Computed values

We ran HSE06 on In_Zn in Sc₃ZnN₂ (space group P6₃/mmc) (1 out of 8) and found that its substitution energy is -0.91 eV.

We ran PBEsol on Bi_Te in AgCd₂AlTe₄ (space group I4̄2m) (1 out of 16) (remark: doubtful) and found that its substitution energy is 1.70 eV.